Computed values

1. freestanding (100)-oriented antipolar Pbca ZrO2 thin film with a thickness of 6 cation layers, Miller indices referred to a 10.1 × 5.3 × 5.1 Å cell, NH substituted for O, 2 per 27 Å² surface cell on each side: r2SCAN+rVV10 (remark: not checked against measurements) expansion (+) or contraction (−) of the 1–2 cation layer spacing relative to bulk (numbering starts at the outermost layer, both faces averaged) -5.6 %, expansion (+) or contraction (−) of the 2–3 cation layer spacing relative to bulk (numbering starts at the outermost layer, both faces averaged) -0.3 %, expansion (+) or contraction (−) of the 3–4 cation layer spacing relative to bulk (numbering starts at the outermost layer, both faces averaged) -0.2 %
2. slab model of the orthorhombic Pca21 HfO2 (001) surface (free-standing, 6 cation layers), 2 NH3 added per 26 Å² cell on each of the two surfaces, polar c axis, (+) and (−) faces those of the as-cut slab: r2SCAN+rVV10 (remark: not checked against measurements; the film left that phase as it relaxed, and what it became depends on the search) interlayer relaxation between cation layers 1 and 2 relative to the bulk (numbered from the positive polar surface) -10.1 %, interlayer relaxation between cation layers 2 and 3 relative to the bulk (numbered from the positive polar surface) 12.1 %, interlayer relaxation between cation layers 3 and 4 relative to the bulk (numbered from the positive polar surface) -9.2 %, interlayer relaxation between cation layers 4 and 5 relative to the bulk (numbered from the positive polar surface) 12.1 %, interlayer relaxation between cation layers 5 and 6 relative to the bulk (numbered from the positive polar surface) -10.1 %